Calculated properties

- amorphous In-Ga-Zn oxide (In:Ga:Zn = 5:1:3), In atom (bonded to 5 O; 3.76 Å from the defect) at an O vacancy holding two H (charge 0; as two H on metals; the missing O was bonded to 2 In and 2 Zn; nearest metals In at 2.1 Å, Zn at 2.3 Å, In at 2.4 Å, Zn at 2.6 Å and Zn at 3.7 Å): r²SCAN (remark: not checked against measurements; a learned potential made the glass; with the core hole its sign may differ) initial-state In 1s binding-energy shift (relative to its element's mean in the defect-free film) -0.10 eV, initial-state In 1s binding-energy shift (relative to the same atom without the defect) -0.17 eV
- amorphous In-Ga-Zn oxide (In:Ga:Zn = 1:1:2), In atom (bonded to 6 O; 3.69 Å from the defect) at an O vacancy holding one H (charge +1; as H on metal; the missing O was bonded to 1 In, 1 Ga and 2 Zn; nearest metals Ga at 1.8 Å, Zn at 2.2 Å, In at 2.5 Å, Zn at 2.9 Å and Ga at 3.2 Å): r²SCAN (remark: not checked against measurements; a learned potential made the glass; without the cell's charged background, about 0.2 eV higher per unit of positive charge; with the core hole its sign may differ) initial-state In 1s binding-energy shift (relative to its element's mean in the defect-free film) -0.09 eV, initial-state In 1s binding-energy shift (relative to the same atom without the defect) 0.13 eV
- amorphous In-Ga-O with In:Ga = 2:1, In atom (bonded to 5 O; to 6 O without the defect; 3.40 Å from the defect) at an O vacancy with one H 2.6 Å away (charge -1; as H on metal; the missing O was bonded to 2 In and 1 Ga; the metals nearest to the vacant site are In at 1.4 Å, In at 1.9 Å, Ga at 2.2 Å, In at 3.4 Å and In at 3.4 Å): r²SCAN (remark: not checked against measurements; a learned potential made the glass; metals trap two of the electrons, and in HSE06 such forms are almost never as stable as charge +1; without the cell's charged background, about 0.2 eV higher per unit of positive charge; with the core hole its sign may differ) initial-state In 1s binding-energy shift (relative to its element's mean in the defect-free film) -0.08 eV, initial-state In 1s binding-energy shift (relative to the same atom without the defect) -0.10 eV
- amorphous In-Zn oxide (In:Zn = 1:2), In atom (bonded to 5 O; to 6 O without the defect; 2.81 Å from the defect) at an O vacancy (charge +2; the missing O was bonded to 2 In and 2 Zn; nearest metals In at 2.4 Å, Zn at 2.5 Å, Zn at 2.7 Å, In at 2.8 Å and Zn at 2.9 Å): r²SCAN (remark: not checked against measurements; a learned potential made the glass; includes a lasting rearrangement of the glass; without the cell's charged background, about 0.2 eV higher per unit of positive charge; with the core hole its sign may differ) initial-state In 1s binding-energy shift (relative to its element's mean in the defect-free film) -0.10 eV, initial-state In 1s binding-energy shift (relative to the same atom without the defect) 0.03 eV